Simulation summary

formula; space group; functional; remark; zone-center transverse-optic mode frequency ω_TO [cm^-1]; experiment
rock-salt AgF; -; optB86b-vdW; -; 186; zone-centre TO phonon 5.1 THz (NaCl structure)
monoclinic K3GdF6; P2_1/c; DFT-LDA; the highest polar mode's; 395; -